First-principles data

HSE06 run on ZnPtTi (P4mm, tetragonal) finished: calculated energy gap = 0.00 eV
PBEsol run on AuMg₂Ba (R3m, rhombohedral) finished: ΔHf = -0.37 eV atom⁻¹